Computed values

Crystal  Symmetry  Case  Functional  Remark  Result
Mg2CdS2Se(010)  Cmc2_1, orthorhombic  d_slab = 10.7 Å  SCAN  -  electron affinity 3.6 eV
ordered Cd0.8Zn0.2S  I-4, tetragonal  -  Stillinger-Weber (force field)  -  volume 24 Å³ per atom
MgScNi4  F-43m  -  optB86b-vdW  -  density of states within about 0.4 eV of the Fermi level 0.826 states/eV per atom
MnFe  P-3m1  (10-10) surface, 4.2 Å film  r2SCAN  doubtful  work function 4.8 eV